DFT results

Q: What does PBEsol on HSE06 geometries give for a C dangling bond (backed by three Si) (charge 0; spin moment 1 μB; 0.4 Å into the 4H-SiC from the interface; nearest its centre are C at 0.0 Å, Si at 1.8 Å and Si at 1.8 Å) in a stack of SiO2 film on (1-100)-oriented 4H-SiC (remark: atoms' shifts narrowly missed their lab check; one small model of the interface)?
A: The defect-induced initial-state C 1s core-level shift for one atom 0.0 Å from the defect center is 0.51 eV, the defect-induced ΔEB(Si 2p) (initial state, averaged over 2 atoms 1.8 Å from the defect center) is -0.06 eV, the defect-induced initial-state Si 2p core-level shift for one atom 1.9 Å from the defect center is -0.05 eV, the defect-induced initial-state O 1s core-level shift for one atom 2.9 Å from the defect center is 0.02 eV, the initial-state C 1s BE shift due to the defect for the atom with the lower of 2 distinct values 2.9 Å from its center is 0.00 eV and the defect-induced initial-state C 1s binding-energy shift for one atom 2.9 Å from the defect center (higher-valued of 2 site types at that distance) is 0.07 eV.